Calculated properties

When CdF₂·2H₂O in C2/m, #12 is calculated with HSE06, the computed band-gap energy is 5.91 eV. When Na₂BiRuO₆ in R3̄, #148 is calculated with r2SCAN, the magnetic moment per atom is 0.30 μ_B/atom. We ran PBE+U on CoFeF6 in P21/c and found that its volume is 13.8 Å^3/atom. We ran r2SCAN+rVV10 on CuV₃Se₅ in P1, #1 and found that its maximum local moment m_max is 1.88 μB, its magnetic polarization J is 0.33 T, its Fermi-level spin polarization magnitude is 100 % and its energy by which FM order is favored over the best competing order is 46.6 meV per magnetic atom. We ran r2SCAN+rVV10 on AgInSnS₄ in I4̄, #82 and found that its volume is 25.3 Å^3/atom. When Li₅Fe₂Si₂O₉ in P1̄, #2 is calculated with r2SCAN+U, the volume is 8.1 Å^3/atom. When Bi₂MgPtO₆ in P2₁/c, #14 is calculated with HSE06, the computed band-gap energy is 2.73 eV. We ran r2SCAN on SrSO4 in P21/c and found that its ρ is 3.82 g/cc and its cohesion energy is 5.11 eV atom⁻¹. When SrSO4 (celestite, Pnma) is measured, the density is 3.97 g/cm³ (given as specific gravity). We ran r2SCAN+U on LaCe₂I₂Br₅ in I4/mmm, #139 (remark: the magnetic order is undecided) and found that its maximum local moment m_max is 1.49 μB, its magnetic polarization J is 0.14 T, its Fermi-level spin polarization magnitude is 100 % and its energy by which FM order is favored over the best competing order is -19 meV per magnetic atom. When OsGa₂ in Fddd, #70 is calculated with r2SCAN, the magnetic moment per atom is 0.00 μ_B/atom. When Th₉CN₂ in I4/mmm, #139 is calculated with PBE, the ΔE_f is -0.54 eV atom⁻¹. When BaC2O4·H2O in C2/m is calculated with PBE, the ρ is 3.30 g/cc, the ΔE vs. competing phases is 61 meV per atom and the cohesion energy is 5.38 eV atom⁻¹.